Calculated properties

compound & space group & case & theory & result \\
\hline
ScAsO3 & R3c & (11-26) surface & r²SCAN & surface energy γ 0.2 J/m2 \\
KDyS$_{2}$ & P6$_{3}$/mmc & - & r²SCAN & shear elastic modulus 30 GPa; Young modulus 75 GPa \\